According to DD-PBE0 on HSE06 geometries, lutetium incorporated on the hafnium sublattice (Lu_Hf) in orthorhombic hafnia in Pca21 (charge 0, spin 1/2, about C1 symmetry, nucleus: Lu with 7 O at 2.13 to 2.43 Å, part of the defect, 4.66 Å from the atom with the most spin) (remark: a lower, rearranged state exists; the defect's images may have set the spin's place; the electron may be partly the host's own; the isotropic part lacks core polarization) has an isotropic ¹⁷⁵Lu hyperfine coupling a of -2.51 MHz and an axial ¹⁷⁵Lu hyperfine coupling b (A∥ = a + 2b) of 9.24 MHz.